We ran HSE06-D3(BJ)//r2SCAN+rVV10 on the reaction Ge2H5* + H* → GeH2* + GeH4(g) (elimination from an adsorbed fragment; the group's GeH3 leaves with the other site's H, and its Ge atom bonds to that site) at two bonded surface atoms (Si-Ge2H5 and Si-H) on otherwise H-covered Si(110) (1.25 nm² cell) (remark: not checked against measurements) and found that its energy of the separated products relative to the initial state is 1.98 eV, its E_adsorbed products − E_reactants, before desorption is 1.75 eV and its ΔE for desorption of the volatile product is 0.23 eV. When the reaction WF6* + AlH2* → WF5* + AlH2F* on W(110) is calculated with rev-vdW-DF2 (remark: this method puts whole depositions too far uphill; an adsorbed state has a lower form, perhaps behind a barrier), the energy of reaction with all species adsorbed separately is -2.98 eV.